Calculated properties

orthorhombic CaCl2(010) on a tetragonal SrAu2O4(100) substrate; r2SCAN+rVV10; separation work 1.44 J m-2; minimum interfacial distance 2.14 Å; interfacial dipole energy 0.868 eV
cubic BaZrO3(100) on a cubic LaP(100) substrate; r2SCAN+rVV10; separation work 1.91 J m-2; minimum interfacial distance 2.61 Å; interfacial dipole energy -0.923 eV